First-principles data

A Fe substitutional on Ni in MgNiSi3 (space group C2/m) (substitution level 1/10) was studied in HSE06, where its DOS within ~0.4 eV of EF equals 0.203 states/eV per atom.
Within r2SCAN, a Nb substitutional on Mo (next to 4 S and 2 Se) in MoVS3Se (space group P1) (substitution level 1/4) is found to have a DOS within ~0.4 eV of EF of 0.401 states/eV per atom, a spin polarization near EF of -26.03 %, a M_tot per cell of 3.627 μB and a maximum spin magnetic moment on a single atom of 0.930 μB.
Within r2SCAN, the Cu3Au-type Pt3In (1 1 1) surface (4.6-Å-thick slab) is found to have a mean NN distance of 2.755 angstrom, a vertical distance between the film's topmost and bottommost nuclei of 2.784 angstrom and a closest atom–atom distance of 2.721 angstrom.
Within PBEsol, a Sn substitutional on B in magnesium boron nitride (space group P4/mmm) (substitution level 1/4) is found to have a M_tot per cell of 0.906 μB and a maximum spin magnetic moment on a single atom of 0.144 μB.
A Pt substitutional on Cu in Au3Cu2 (space group I4/mmm) (substitution level 1/10) was studied in r2SCAN+rVV10 (remark: doubtful: it includes the strain energy of another functional's geometry), where its substitution energy E_sub equals 0.10 eV.
A K substitutional on La in La2FeIn8 (space group P4/mmm) (substitution level 1/8) was studied in PBEsol (remark: not the ground state; doubtful), where its M_tot per cell equals 6.423 μB.
Mg3Pd2Ag3 (space group P-62m) was studied in PET-OMat-S (machine-learned potential) (remark: without LO-TO splitting), where its maximum zone-center phonon frequency (no LO-TO splitting) equals 274 cm⁻¹.
the RuIr4 (10-11) surface (space group R-3m) (7.0-Å-thick slab) was studied in HSE06, where its theoretical energy band gap equals 0.00 eV.
Within r2SCAN, Sc4SiGe3O14 (space group P1) is found to have a CBM effective mass of 2.68 mₑ.
A Bi substitutional on Mg (4-fold site) in magnesium orthosilicate (space group Cmc21) (substitution level 1/20) was studied in r2SCAN, where its M_tot per cell equals 1 μB and its maximum spin magnetic moment on a single atom equals 0.099 μB.
Sr3Sn2GeF18 (space group Immm) was studied in HSE03 (remark: doubtful: it includes the strain energy of another functional's geometry), where its SrSnF6–SrGeF6 mixing energy (Fm-3m endmembers as reference) equals 3.410 meV per atom.
Within r2SCAN+rVV10, a Si substitutional on C in V4Au2CN (space group P-3m1) (substitution level 1/4) is found to have a DOS within ~0.4 eV of EF of 0.714 states/eV per atom.